Simulation summary

Zn$_{2}$AgAu$_{3}$ (P4/mmm) was studied in r2SCAN, where its min. optical phonon freq. at Γ (imag. as negative) equals 49.40 cm-1.
Nb2Pd (I4/mcm) (-2.4% biaxial strain in the (001) plane) was studied in MACE-MPA-0 (machine-learned potential), where its E$_{strained}$ − E$_{unstrained}$ equals 20.41 meV per atom and its mean in-plane stress (negative in compression) equals -7.737 GPa.
Within LDA, Ru$_{4}$ZrMg (F$\bar{4}$3m) (+3% biaxial strain in the (001) plane) is found to have an atomic volume of 15.6 Å³/atom.
Within MACE-MPA-0 (machine-learned potential), Zr2Cd (P63/mmc) (on the lattice of Zr2In) (remark: without LO-TO splitting) is found to have a highest optical phonon frequency at Γ of 167 cm-1.
Within WC, Sn$_{6}$PtPdSr$_{2}$ (Amm2) is found to have a density of states within about 0.2 eV of the Fermi energy of 0.374 states/eV per atom.
ordered Sn$_{0.25}$Si$_{0.75}$ (P$\bar{4}$m2) (+3% uniaxial strain along [100]) was studied in evGW0@r2SCAN, where its computed minimum direct band gap equals 0.703 eV.
Bi$_{3}$AuNi (P2$_{1}$/m) (+4.5% shear strain between [010] and [001]) was studied in MACE-MPA-0 (machine-learned potential), where its min. optical phonon freq. at Γ (imag. as negative) equals 29.64 cm-1.
BSi$_{2}$P (I$\bar{4}$2d) was studied in PBEsol (remark: doubtful: the gap is so narrow that the bands may be inverted), where its hole conductivity effective mass (directional harmonic mean) equals 0.293 m_0.
Ga3Al2N4As (Cm) was studied in PBEsol, where its atomic volume equals 12.7 Å³/atom.
Within PET-MAD-S 1.6 (machine-learned potential), cubic hafnium(IV) nitride (+1.5% uniaxial strain along [110]) is found to have an E$_{strained}$ − E$_{unstrained}$ of 1.410 meV per atom and a σ$_{uniaxial}$ (tensile > 0) of 2.665 GPa.
Within HSE06, CaZnOTe (P63mc) is found to have a computed band gap of 2.41 eV.
Within PET-OMAD-S (machine-learned potential), ScGe (Cmcm) (+4.5% shear strain between [001] and [100]) is found to have a min. optical phonon freq. at Γ (imag. as negative) of 106.5 cm-1.